{"compound": "UCoGa", "space_group": "P-62m, no. 189", "system": "+2.4% biaxial strain parallel to (0001)", "method": "GGA-PBEsol", "lattice constant a [Å]": 6.586, "unit-cell parameter c [Å]": 3.861, "mass density [g/cm³]": 12.60, "average nearest-neighbour interatomic distance [Å]": 2.595, "minimum first-shell coordination distance d_min of U [Å]": 2.756, "d_max from U to its first coordination shell [Å]": 3.408, "experiment": "unstrained UCoGa (Fe2P type, P-62m): a = 6.666, c = 3.932 Å (5 K); unstrained UCoGa (P-62m): density 11.96 g/cm³ (300 K)"}
{"compound": "Rb2K2AgAuP2", "space_group": "Pm, no. 6", "system": "-1.5% biaxial strain parallel to (010)", "method": "N12", "calculated smallest direct gap [eV]": 1.148}
{"compound": "IrCu3Al4", "space_group": "P4/mmm, no. 123", "method": "optB88-vdW", "remark": "doubtful: it includes the strain energy of another functional's geometry", "enthalpy of formation [eV atom⁻¹]": -0.35}
{"compound": "CrFI2", "space_group": "Immm, no. 71", "method": "rev-vdW-DF2", "mass density [g/cm³]": 5.239, "average nearest-neighbour interatomic distance [Å]": 2.338, "lattice constant a [Å]": 3.877, "lattice parameter b [Å]": 3.926, "unit-cell parameter c [Å]": 13.53, "mean distance between the iodine site and the 2 closest atoms [Å]": 2.712}
{"compound": "SrCa2Te3", "space_group": "P-3m1, no. 164", "method": "r²SCAN", "atomic volume [Å^3/atom]": 34.3}
{"compound": "Ba2TlPCl2", "space_group": "P-6m2, no. 187", "method": "rev-vdW-DF2", "remark": "without LO-TO splitting", "highest-frequency Γ mode without LO–TO splitting [cm-1]": 245}
{"compound": "InP3N4", "space_group": "Cm, no. 8", "method": "r²SCAN", "remark": "doubtful: it relaxed to a cell whose proportions differ from the given one's by over 8%", "atomic volume [Å^3/atom]": 14.7}
{"compound": "MgTaRuAu", "space_group": "F-43m, no. 216", "method": "r²SCAN", "atomic volume [Å^3/atom]": 16.3}
{"compound": "Mn7Ge", "space_group": "Fm-3m", "method": "GGA-PBEsol", "remark": "doubtful", "calculated energy gap [eV]": 0.00}
{"compound": "Be4ZnTe5", "space_group": "I-4m2", "method": "PET-OMat-S+D3(BJ) (machine-learned potential)", "elastic stiffness c44 [GPa]": 45.35, "Poisson's ratio ν_H in the Hill approximation": 0.246, "polycrystalline longitudinal sound velocity [km s⁻¹]": 4.444, "v_t (polycrystal) [km s⁻¹]": 2.580, "elastic Debye temperature θ_D [K]": 299.8}
{"compound": "Pb3SnCd2Te6", "space_group": "P-3m1, no. 164", "system": "ordered P-3m1 structure with 0% unlike-atom pairs", "method": "HSE", "mass density [g/cm³]": 7.519, "average nearest-neighbour interatomic distance [Å]": 3.140, "lattice constant a [Å]": 4.495, "unit-cell parameter c [Å]": 43.68}
{"compound": "Nb2Fe3Co", "space_group": "P63/mmc, no. 194", "system": "at p = 8 GPa", "method": "GAM", "electronic DOS in a window of about ±0.4 eV centered on the Fermi energy [states/eV per atom]": 1.195, "spin polarization around the Fermi energy [%]": 0.01, "maximum spin magnetic moment on a single atom [Bohr magnetons]": 2.485}